Computed values

| compound | symmetry | case | theory | remark | result |
|---|---|---|---|---|---|
| tetragonal InAlP2 | #115 | H interstitial (H_i) | DD-RSH-CAM | - | distance from the H atom to its nearest neighbour, P (charge +1) 1.43 Å; distance from the H atom to its nearest neighbour, Al (charge -1) 1.84 Å |
| H adatom on the mixed Ru/Si-terminated (110) surface of CsCl-type RuSi with 8.2 Cl per nm² preadsorbed | - | cell cross-section 0.97 nm^2 | rev-vdW-DF2 | the surface itself rearranges; the layer rearranges into a lower form than its reference; the search may have missed a lower arrangement of the layer | net Bader charge on the adsorbate -0.20 e; work function change on adsorption -0.05 eV; highest harmonic wavenumber of the adsorbate 1811 cm-1 |